Calculated properties

According to MVS, a (110)-oriented surface of MnRuSnTi (space group F-43m) (6.5 Å slab) (remark: doubtful) has an electron work function of 4.35 eV.

According to HSE03, a (100)-oriented surface of GePd<sub>2</sub>Si (space group P2<sub>1</sub>) (14.8 Å slab) has an electron work function of 4.60 eV.

At the DFT-LDA level, a (001)-oriented surface of NiSiSr (space group P2<sub>1</sub>3) (9.4 Å slab) shows an electron work function of 2.79 eV.

At the r2SCAN meta-GGA level, a (100)-oriented surface of AlAuCa (space group P4/nmm) (10.7 Å slab) shows an electron work function of 3.69 eV.